DFT results

Q: What does r2SCAN give for Sr6Sc2Al4O15 in C2?
A: The G is 68.6 GPa, the Young's modulus E is 172 GPa, the Poisson's coefficient ν is 0.25, the ρ_calc is 4.37 g/cm^3, the B is 116 GPa and the elastic anisotropy index Aᵁ is 0.15.

Q: What does r2SCAN+U give for Ba2Fe2O5 in P4/mmm, #123?
A: The G is 58.9 GPa, the Young's modulus E is 153 GPa, the Poisson's coefficient ν is 0.30, the ρ_calc is 6.00 g/cm^3, the B is 125 GPa and the elastic anisotropy index Aᵁ is 1.8.

Task: estimate the r2SCAN result for IrAsSe in Pca21, #29.
Answer: G 110 GPa, Young's modulus E 270 GPa, Poisson's coefficient ν 0.23, ρ_calc 10.8 g/cm^3, B 166 GPa and elastic anisotropy index Aᵁ 0.24
Experimentally, IrAsSe (pyrite-type derivative) has a density of 10.97 g/cm³ (298 K, X-ray density).

Q: What does r2SCAN give for K3HS2O8 in C2/c, #15?
A: The G is 15.0 GPa, the Young's modulus E is 38.3 GPa, the Poisson's coefficient ν is 0.28, the ρ_calc is 2.62 g/cm^3, the B is 28.9 GPa and the elastic anisotropy index Aᵁ is 0.76.
When it is measured, the density is 2.59 g/cm³ (monoclinic).

Task: estimate the r2SCAN result for SrCdAs2O7 in P-1.
Answer: G 35.8 GPa, Young's modulus E 92.7 GPa, Poisson's coefficient ν 0.29, ρ_calc 5.09 g/cm^3, B 74.1 GPa and elastic anisotropy index Aᵁ 0.39

Q: What does r2SCAN give for MgIrPdGa in Pmmm?
A: The G is 49.8 GPa, the Young's modulus E is 136 GPa, the Poisson's coefficient ν is 0.37, the ρ_calc is 11.3 g/cm^3, the B is 169 GPa and the elastic anisotropy index Aᵁ is 7.6.

Q: What does r2SCAN give for MgRh3In2 in P-3m1, #164?
A: The G is 78.8 GPa, the Young's modulus E is 203 GPa, the Poisson's coefficient ν is 0.29, the ρ_calc is 9.81 g/cm^3, the B is 160 GPa and the elastic anisotropy index Aᵁ is 0.23.

Q: What does r2SCAN+rVV10 give for C2H5Cl in P21/c, #14?
A: The G is 4.7 GPa, the Young's modulus E is 11.9 GPa, the Poisson's coefficient ν is 0.28, the ρ_calc is 1.34 g/cm^3, the B is 8.9 GPa and the elastic anisotropy index Aᵁ is 0.97.

Q: What does r2SCAN+rVV10 give for BaLa3Te4 in Cmmm?
A: The G is 26.0 GPa, the Young's modulus E is 66.9 GPa, the Poisson's coefficient ν is 0.29, the ρ_calc is 6.21 g/cm^3, the B is 52.5 GPa and the elastic anisotropy index Aᵁ is 3.5.

Task: estimate the r2SCAN+rVV10 result for Ba2SeF2 in Fddd, #70.
Answer: G 18.6 GPa, Young's modulus E 49.6 GPa, Poisson's coefficient ν 0.33, ρ_calc 5.02 g/cm^3, B 48.7 GPa and elastic anisotropy index Aᵁ 1.0

Task: estimate the r2SCAN result for Sc2(HPO3)3 in P63/m.
Answer: G 14.4 GPa, Young's modulus E 34.7 GPa, Poisson's coefficient ν 0.21, ρ_calc 2.34 g/cm^3, B 16.1 GPa and elastic anisotropy index Aᵁ 4.3

Q: What does r2SCAN+rVV10 give for CsGd2Ag3Te5 in Cmcm, #63?
A: The G is 19.3 GPa, the Young's modulus E is 49.6 GPa, the Poisson's coefficient ν is 0.28, the ρ_calc is 6.82 g/cm^3, the B is 37.6 GPa and the elastic anisotropy index Aᵁ is 0.28.

Q: What does r2SCAN give for KBiO3 in Pn-3, #201?
A: The G is 31.9 GPa, the Young's modulus E is 82.2 GPa, the Poisson's coefficient ν is 0.29, the ρ_calc is 5.83 g/cm^3, the B is 64.7 GPa and the elastic anisotropy index Aᵁ is 0.56.

Q: What does r2SCAN give for Ag2SnAsSe4 in P1?
A: The G is 17.0 GPa, the Young's modulus E is 44.3 GPa, the Poisson's coefficient ν is 0.30, the ρ_calc is 6.43 g/cm^3, the B is 35.0 GPa and the elastic anisotropy index Aᵁ is 0.83.

Task: estimate the r2SCAN result for ScTi2 in Cmcm, #63.
Answer: G 40.1 GPa, Young's modulus E 103 GPa, Poisson's coefficient ν 0.29, ρ_calc 3.94 g/cm^3, B 81.9 GPa and elastic anisotropy index Aᵁ 0.45

Task: estimate the r2SCAN result for YWN3 in Pmc21, #26.
Answer: G 80.3 GPa, Young's modulus E 207 GPa, Poisson's coefficient ν 0.29, ρ_calc 8.07 g/cm^3, B 150 GPa and elastic anisotropy index Aᵁ 0.57

Task: estimate the r2SCAN result for PdPt2B2 in Cc, #9.
Answer: G 74.4 GPa, Young's modulus E 201 GPa, Poisson's coefficient ν 0.35, ρ_calc 14.1 g/cm^3, B 225 GPa and elastic anisotropy index Aᵁ 1.2

Task: estimate the r2SCAN+U result for Ba2Fe2As4O11 in I4/mcm.
Answer: G 34.7 GPa, Young's modulus E 88.4 GPa, Poisson's coefficient ν 0.27, ρ_calc 4.67 g/cm^3, B 58.4 GPa and elastic anisotropy index Aᵁ 1.3

Task: estimate the r2SCAN+rVV10 result for Cs4SnBr6 in R-3c.
Answer: G 8.0 GPa, Young's modulus E 20.3 GPa, Poisson's coefficient ν 0.27, ρ_calc 4.11 g/cm^3, B 14.4 GPa and elastic anisotropy index Aᵁ 0.21

Q: What does r2SCAN give for Sc2RuGaC in P4/mmm?
A: The G is 76.4 GPa, the Young's modulus E is 194 GPa, the Poisson's coefficient ν is 0.27, the ρ_calc is 5.72 g/cm^3, the B is 134 GPa and the elastic anisotropy index Aᵁ is 1.1.

Task: estimate the r2SCAN+rVV10 result for Ca2LaN2 in R-3m.
Answer: G 17.4 GPa, Young's modulus E 46.7 GPa, Poisson's coefficient ν 0.35, ρ_calc 3.72 g/cm^3, B 47.1 GPa and elastic anisotropy index Aᵁ 23

Task: estimate the r2SCAN+rVV10 result for ZnMnIn4S8 in Cm, #8.
Answer: G 19.6 GPa, Young's modulus E 51.5 GPa, Poisson's coefficient ν 0.31, ρ_calc 4.29 g/cm^3, B 43.4 GPa and elastic anisotropy index Aᵁ 1.2

Task: estimate the r2SCAN result for LaYV2O8 in I-4m2, #119.
Answer: G 42.5 GPa, Young's modulus E 115 GPa, Poisson's coefficient ν 0.35, ρ_calc 4.44 g/cm^3, B 122 GPa and elastic anisotropy index Aᵁ 4.1

Q: What does r2SCAN give for W6MoCr in P4/mmm, #123?
A: The G is 148 GPa, the Young's modulus E is 382 GPa, the Poisson's coefficient ν is 0.29, the ρ_calc is 16.9 g/cm^3, the B is 305 GPa and the elastic anisotropy index Aᵁ is 0.07.